{"formula": "Cu2NI", "sg": "I-4m2", "xc": "GGA-PBE", "density of electronic states g(E) within roughly 0.2 eV on either side of the Fermi level [states/eV per atom]": 0.673, "average electron speed at the Fermi level [10⁵ m/s]": 3.463}
{"formula": "Zr4Mo5Fe3", "sg": "C2/m", "case": "uniaxial strain ε = +2% along [010]", "xc": "PET-OMat-S (machine-learned potential)", "ΔE vs. the undeformed cell [meV/atom]": 2.785, "axial stress under uniaxial loading (tensile positive) [GPa]": 2.786}
{"formula": "ordered Si0.5Ge0.5", "sg": "R-3m", "case": "uniaxial strain ε = -2% along [11-20]", "xc": "GGA-PBEsol", "mean atomic volume [Å3/atom]": 21.2}
{"formula": "La2RuAlO6", "sg": "P4/mmm", "case": "2.5 GPa", "xc": "GGA-PBEsol", "density of electronic states g(E) within roughly 0.2 eV on either side of the Fermi level [states/eV per atom]": 0.348, "spin polarization near the Fermi level [%]": -4.62}